{"formula": "KGaSe2", "sg": "C2/c", "xc": "PBEsol", "K_0 [GPa]": 16}
{"formula": "AuGeP2", "sg": "I-42d", "xc": "PBEsol", "K_0 [GPa]": 90}
{"formula": "Ta3V3Si2", "sg": "R32", "xc": "PET-OMat-S (machine-learned potential)", "K_0 [GPa]": 178}
{"formula": "MoRuNi", "sg": "P21/m", "xc": "PET-OMat-S (machine-learned potential)", "K_0 [GPa]": 249}